Simulation summary

Compound  Case  Theory  Shortest bond from adsorbate N to surface Ir [Å]  N-H bond length within the adsorbate [Å]  N-N bond length within the adsorbate [Å]
NH₂NH adsorbed on the Ir(111) surface with 1.9 preadsorbed acetylacetonate ligands per nm²  1.61 nm² cell, acac: acetylacetonate  rev-vdW-DF2  2.11  1.03  1.45